Crystal & Case & Theory & Remark & Result \\
\hline
amorphous SiO2 with a surface OH density of 4.1 nm⁻² & C atom (in C7H9O2Si; bonded to H and 2 C; one of 5 alike) of the adsorbed product of the step O-SiPh(OMe)2* + H2O → O-SiPh(OH)(OMe)* + MeOH (earlier: SiPh(OMe)3 binds at O-H and loses OMe as MeOH), coverage 0.69 per nm² & HSE06 ΔSCF on r2SCAN+rVV10 geometries & not checked against measurements; one small patch, and a learned potential made the glass; the surface is metastable, as it has a lower form; the product may have lower forms & core-level C 1s binding-energy shift (relative to C bonded to H and 2 C in gaseous SiPh(OMe)3, a mean over 2 such atoms) -0.33 eV \\
hydroxylated α-Al2O3(0001) surface with 15.3 bridging OH groups per nm² & C atom (in C5HF6O2, which has no bond to the surface; bonded to 3 F and C; one of 2 alike) of reacted hexafluoroacetylacetone (enol) (split into C5HF6O2 (with no bond to the surface) and H (on O)), coverage 0.73 per nm² & PBEsol ΔSCF on r2SCAN+rVV10 geometries & not checked against measurements; other products may be lower & C 1s chemical shift relative to C bonded to 3 F and C in gas-phase Hhfac, mean of 2 such atoms -2.42 eV \\
hydroxylated m-HfO2(-111) surface with terminal OH, bridging OH and H2O coverages of 2.3, 2.3 and 2.3 nm⁻² & C atom (bonded to H and 2 C; one of 3 alike) of intact adsorbed pyridine, coverage 0.76 per nm² & HSE06 ΔSCF on r2SCAN+rVV10 geometries & not checked against measurements & ΔEB(C 1s) vs. C bonded to H and 2 C in pyridine gas, averaged over 3 such atoms -0.13 eV \\